Calculated properties

1. Ca1 Mo2 O8 Sr1 (space group I-4, #82): TASK (remark: doubtful) harmonic mean of the directional hole effective masses 2.752 m0
2. B1 Cs1 F4 (space group Pnma, #62): PBEsol calculated smallest valence-to-conduction band gap at the same k-point 7.810 eV
3. HfTiVTa2C5 (space group Pm): MACE-MPA-0 (machine-learned potential) bulk modulus B_0 303 GPa
4. AgAuPdSn (space group F-43m), (110) surface, 4.6 Å film: BEEF-vdW (remark: doubtful: it includes the strain energy of another functional's geometry) E_surf 0.63 J/m2
5. Ca2 Cu9 Sr1(100) (space group C2/m, #12), 8.4-Å-thick slab: HSE06 calculated VBM–CBM gap 0.00 eV
6. Hf1 O8 Si1 Ti2 (space group P2, #3), neutral V_O (next to 1 Si and 2 Ti), 24-atom supercell: PBEsol total magnetic moment per cell 2 Bohr magnetons, largest single-site spin moment (m_max) 0.561 Bohr magnetons
7. Hf2 In3 Mg1 (space group Cmmm, #65), Al_Mg, 1 in every 6 substituted: HSE06 energy of substitution 0.12 eV
8. Pb2CdO2Cl2 (space group C2/m), sheet, 1 layer: r2SCAN+rVV10 conduction band minimum below the vacuum level 2.60 eV
9. Ga1 Ru4 Ti5 (space group P4/mmm, #123): r²SCAN (remark: doubtful) N(E) within ~0.2 eV of E_F 0.457 states/eV per atom
10. As1 N7 Pd4 (space group R3, #146): PET-MAD-S 1.6 (machine-learned potential) G_VRH 18.33 GPa, Hill-averaged Young's modulus 51.60 GPa, highest Γ-point phonon frequency of the simulation cell 1563 cm⁻¹, mixing enthalpy with respect to Pa-3 PdN2 and Pa-3 PdAs2 86.98 meV atom⁻¹, Poisson's ratio (Hill) 0.408, polycrystalline longitudinal sound velocity 4.137 km/s
11. Al1 N1 O1 Zn1 (space group Pca21, #29): MACE-MPA-0 (machine-learned potential) cell volume per atom 11.4 Å³ per atom
12. Pd4 Pt5 Ru1 (space group P4/mmm, #123): PBEsol bulk modulus B_0 258 GPa